Calculated properties

Crystal; Space group; Method; Remark; Electron effective mass m* [mₑ]
Al5AsSb4; I-4; HLE17; -; 0.10
CaLi4P2; R-3m; PBEsol; -; 0.42
InB3As2Sb2; C2; r2SCAN; doubtful: the gap is so narrow that the bands may be inverted; 0.16
CsCaCO3F; P-6m2; r2SCAN; -; 0.53
Zr3Si4C7; R3m; HSE06; -; 0.56
LuCuO2; R-3m; PBEsol; -; 0.65
Ga5As4P; Imm2; GLLB-SC; -; 0.06
Be2Cd2STe3; Pmm2; GLLB-SC; -; 0.18
InAlS2; Cc; LDA; -; 0.31
Rb2H2Te; C2/c; r2SCAN+D3(BJ)-ATM; -; 0.82
Cs2Na2PoTe; Imma; r2SCAN; -; 0.23
LiYSSe; R3m; LDA; -; 0.40
AlTlSb2; I-42d; HSE03; doubtful: the gap is so narrow that the bands may be inverted; 0.01
MgZnSiS4; Imma; BEEF-vdW; -; 0.18
RbAg2YCl6; R-3; PBEsol; -; 0.48
ScSnSbTe4; R3m; LDA; -; 0.20
Fr2SnCl4; I4/mmm; r2SCAN+SOC; -; 0.26
Li2SnMg2Te4; C2/m; LDA; doubtful; 0.42
RbKTl2BrCl3; Pm; r2SCAN; -; 0.49
NaLaTi2O6 (sodium lanthanum titanate); C2/m; HSE06; -; 1.17
Cu2CdSnS2Te2; C2; HSE06; -; 0.11
SrSnSO6; P312; HSE06; -; 0.43
In2SiGeO7; Imma; r2SCAN+D3(BJ)-ATM; -; 0.27
Pt3SO5; R3; LDA; -; 0.92